First-principles data

zinc-blende AlAs / PBE / computed band gap E$_g$ 1.5 eV; vs measured: band gap 2.16 eV (cubic, indirect)
Ti2Pd2GeSi (Pmn21) / LDA (remark: doubtful: the average over energy may be far from the value at the Fermi level itself, and can even change the other way) / density of electronic states g(E) within roughly 0.4 eV on either side of the Fermi level 0.507 states/eV per atom